First-principles data

Calculations on the double Shockley stacking fault (6,2) on (0001) in SiC [P63mc] (4H polytype, Zhdanov numbers counted towards the Si face, under 3% compressive strain along the plane's normal, counting the work against that constant stress) with LDA on r²SCAN geometries (remark: not checked against measurements) yield a fault energy per unit area of -0.9 mJ/m².